pristine W(110), surface W atom (bonded to H and 10 W, and to C of the adsorbate; level with the adsorbate-free surface's top heavy atom; one of 2 alike) beside intact adsorbed (2,4-dimethylpentadienyl)(ethylcyclopentadienyl)ruthenium, θ = 0.88 nm⁻²; RPBE ΔSCF on r2SCAN+rVV10 geometries (remark: its lab check passed, but had no case like this; partly dissociated, with a bond stretched by over 18%); W 4f7/2 binding energy (referenced to the Fermi level, calibrated to one measured line) 31.28 eV; XPS chemical shift of W 4f7/2 from the substrate component -0.11 eV